Computed values

We ran PBE on the (11-20) wurtzite zinc(II) selenide surface (6.1 Å film) and found that its mean nearest-neighbour distance is 2.426 Å, its extent of the slab's atomic coordinates along the surface normal is 4.329 Å and its shortest interatomic contact is 2.401 Å.

We ran PBEsol on the (100) tetragonal Al2BP3 surface (I-4m2, tetragonal) (3.6 Å film) and found that its mean nearest-neighbour distance is 2.108 Å, its extent of the slab's atomic coordinates along the surface normal is 3.607 Å and its shortest interatomic contact is 1.903 Å.

When a (11-20)-oriented surface of lithium niobite (LiNbO2) (7.3 Å film) is calculated with PBE, the mean nearest-neighbour distance is 1.989 Å, the extent of the slab's atomic coordinates along the surface normal is 5.778 Å and the shortest interatomic contact is 1.946 Å.

We ran PBEsol on the (100) tetragonal cerium nickel borocarbide surface (I4/mmm, tetragonal) (3.6 Å film) and found that its mean nearest-neighbour distance is 1.808 Å, its extent of the slab's atomic coordinates along the surface normal is 1.906 Å and its shortest interatomic contact is 1.478 Å.